Simulation summary

PtB(10$\bar{1}$1) (R$\bar{3}$m), Pt-terminated, with B beneath by DFT (r2SCAN) → surface energy per unit area 1.89 J/m²